First-principles data

gaseous RuHCl3, name: trichlorohydridoruthenium
functional: binary-encounter-Bethe (BEB) theory on Hartree-Fock orbitals with an ωB97M-V threshold
remark: not checked against measurements; Hartree-Fock's electronic state may differ from DFT's; a ground state's spin is unsure
maximum of the total ionization cross section σ_ion(E) for electron collisions: 14.0 Å²
electron energy at the ionization cross section maximum: 74 eV

gaseous Co(C2H4)2, name: bis(ethylene)cobalt
functional: binary-encounter-Bethe (BEB) theory on Hartree-Fock orbitals with an ωB97M-V threshold
remark: not checked against measurements; its ionization threshold is unsure; Hartree-Fock's electronic state may differ from DFT's; spin-contaminated
maximum of the total ionization cross section σ_ion(E) for electron collisions: 14.2 Å²
electron energy at the ionization cross section maximum: 74 eV

gaseous AlH3(NEtMe2), name: (ethyldimethylamine)trihydridoaluminium (DMEAA)
functional: binary-encounter-Bethe (BEB) theory on Hartree-Fock orbitals with an ωB97M-V threshold
remark: not checked against measurements
maximum of the total ionization cross section σ_ion(E) for electron collisions: 16.9 Å²
electron energy at the ionization cross section maximum: 70 eV

gaseous GeF4(PH3), name: tetrafluoro(phosphine)germanium
functional: binary-encounter-Bethe (BEB) theory on Hartree-Fock orbitals with an ωB97M-V threshold
remark: not checked against measurements
maximum of the total ionization cross section σ_ion(E) for electron collisions: 9.84 Å²
electron energy at the ionization cross section maximum: 100 eV

gaseous IrClBr, name: bromochloroiridium
functional: binary-encounter-Bethe (BEB) theory on Hartree-Fock orbitals with an ωB97M-V threshold
remark: not checked against measurements; Hartree-Fock's electronic state may differ from DFT's
maximum of the total ionization cross section σ_ion(E) for electron collisions: 11.5 Å²
electron energy at the ionization cross section maximum: 70 eV

gaseous PdO, name: palladium monoxide
functional: binary-encounter-Bethe (BEB) theory on Hartree-Fock orbitals with an ωB97M-V threshold
remark: not checked against measurements; Hartree-Fock's electronic state may differ from DFT's
maximum of the total ionization cross section σ_ion(E) for electron collisions: 7.00 Å²
electron energy at the ionization cross section maximum: 90 eV

gaseous GeH(OH)2, name: hydridodihydroxogermanium
functional: binary-encounter-Bethe (BEB) theory on Hartree-Fock orbitals with an ωB97M-V threshold
remark: not checked against measurements
maximum of the total ionization cross section σ_ion(E) for electron collisions: 6.89 Å²
electron energy at the ionization cross section maximum: 82 eV

gaseous IrH, name: iridium monohydride
functional: binary-encounter-Bethe (BEB) theory on Hartree-Fock orbitals with an ωB97M-V threshold
remark: not checked against measurements; Hartree-Fock's electronic state may differ from DFT's
maximum of the total ionization cross section σ_ion(E) for electron collisions: 7.49 Å²
electron energy at the ionization cross section maximum: 64 eV

gaseous Cu(CO)2, name: dicarbonylcopper
functional: binary-encounter-Bethe (BEB) theory on Hartree-Fock orbitals with an ωB97M-V threshold
remark: not checked against measurements; Hartree-Fock's electronic state may differ from DFT's
maximum of the total ionization cross section σ_ion(E) for electron collisions: 8.20 Å²
electron energy at the ionization cross section maximum: 100 eV

gaseous ZnCl(iPr-amd), name: chloro(N,N'-diisopropylacetamidinato)zinc
functional: binary-encounter-Bethe (BEB) theory on Hartree-Fock orbitals with an ωB97M-V threshold
remark: not checked against measurements
maximum of the total ionization cross section σ_ion(E) for electron collisions: 29.0 Å²
electron energy at the ionization cross section maximum: 78 eV

gaseous GaHI2, name: hydridodiiodogallium
functional: binary-encounter-Bethe (BEB) theory on Hartree-Fock orbitals with an ωB97M-V threshold
remark: not checked against measurements
maximum of the total ionization cross section σ_ion(E) for electron collisions: 13.5 Å²
electron energy at the ionization cross section maximum: 56 eV

gaseous RhCl(OH), name: chloro(hydroxo)rhodium
functional: binary-encounter-Bethe (BEB) theory on Hartree-Fock orbitals with an ωB97M-V threshold
remark: not checked against measurements; Hartree-Fock's electronic state may differ from DFT's
maximum of the total ionization cross section σ_ion(E) for electron collisions: 9.69 Å²
electron energy at the ionization cross section maximum: 82 eV

gaseous ZrH3Cl, name: chlorotrihydridozirconium
functional: binary-encounter-Bethe (BEB) theory on Hartree-Fock orbitals with an ωB97M-V threshold
remark: not checked against measurements; Hartree-Fock's electronic state may differ from DFT's
maximum of the total ionization cross section σ_ion(E) for electron collisions: 9.00 Å²
electron energy at the ionization cross section maximum: 65 eV

gaseous TiH2Cl2, name: dichlorodihydridotitanium
functional: binary-encounter-Bethe (BEB) theory on Hartree-Fock orbitals with an ωB97M-V threshold
remark: not checked against measurements; Hartree-Fock's electronic state may differ from DFT's
maximum of the total ionization cross section σ_ion(E) for electron collisions: 9.99 Å²
electron energy at the ionization cross section maximum: 72 eV

gaseous ReO2(NMe2), name: (dimethylamido)dioxorhenium
functional: binary-encounter-Bethe (BEB) theory on Hartree-Fock orbitals with an ωB97M-V threshold
remark: not checked against measurements; Hartree-Fock's electronic state may differ from DFT's
maximum of the total ionization cross section σ_ion(E) for electron collisions: 13.9 Å²
electron energy at the ionization cross section maximum: 85 eV

gaseous RhBr4, name: rhodium tetrabromide
functional: binary-encounter-Bethe (BEB) theory on Hartree-Fock orbitals with an ωB97M-V threshold
remark: not checked against measurements; its ionization threshold is unsure; Hartree-Fock's electronic state may differ from DFT's
maximum of the total ionization cross section σ_ion(E) for electron collisions: 18.7 Å²
electron energy at the ionization cross section maximum: 68 eV

gaseous TiCp2Cl, name: chlorobis(cyclopentadienyl)titanium
functional: binary-encounter-Bethe (BEB) theory on Hartree-Fock orbitals with an ωB97M-V threshold
remark: not checked against measurements; Hartree-Fock's electronic state may differ from DFT's
maximum of the total ionization cross section σ_ion(E) for electron collisions: 28.0 Å²
electron energy at the ionization cross section maximum: 73 eV

gaseous La(SMe)3, name: tris(methanethiolato)lanthanum
functional: binary-encounter-Bethe (BEB) theory on Hartree-Fock orbitals with an ωB97M-V threshold
remark: not checked against measurements; Hartree-Fock's electronic state may differ from DFT's
maximum of the total ionization cross section σ_ion(E) for electron collisions: 25.4 Å²
electron energy at the ionization cross section maximum: 64 eV

gaseous PbS2, name: lead disulfide
functional: binary-encounter-Bethe (BEB) theory on Hartree-Fock orbitals with an ωB97M-V threshold
remark: not checked against measurements; too low, as an outer core shell is left out
maximum of the total ionization cross section σ_ion(E) for electron collisions: 11.6 Å²
electron energy at the ionization cross section maximum: 55 eV

gaseous ZrMe4, name: tetramethylzirconium
functional: binary-encounter-Bethe (BEB) theory on Hartree-Fock orbitals with an ωB97M-V threshold
remark: not checked against measurements; Hartree-Fock's electronic state may differ from DFT's
maximum of the total ionization cross section σ_ion(E) for electron collisions: 17.7 Å²
electron energy at the ionization cross section maximum: 70 eV

gaseous GeMe(SiH3), name: methyl(silyl)germanium
functional: binary-encounter-Bethe (BEB) theory on Hartree-Fock orbitals with an ωB97M-V threshold
remark: not checked against measurements
maximum of the total ionization cross section σ_ion(E) for electron collisions: 11.7 Å²
electron energy at the ionization cross section maximum: 58 eV

gaseous SiI(NMe2)3, name: tris(dimethylamino)iodosilane
functional: binary-encounter-Bethe (BEB) theory on Hartree-Fock orbitals with an ωB97M-V threshold
remark: not checked against measurements
maximum of the total ionization cross section σ_ion(E) for electron collisions: 31.5 Å²
electron energy at the ionization cross section maximum: 70 eV

gaseous FeCl, name: iron monochloride
functional: binary-encounter-Bethe (BEB) theory on Hartree-Fock orbitals with an ωB97M-V threshold
remark: not checked against measurements; Hartree-Fock's electronic state may differ from DFT's; a ground state's spin is unsure
maximum of the total ionization cross section σ_ion(E) for electron collisions: 6.99 Å²
electron energy at the ionization cross section maximum: 64 eV

gaseous TeMe, name: methyltellurium
functional: binary-encounter-Bethe (BEB) theory on Hartree-Fock orbitals with an ωB97M-V threshold
remark: not checked against measurements
maximum of the total ionization cross section σ_ion(E) for electron collisions: 8.52 Å²
electron energy at the ionization cross section maximum: 56 eV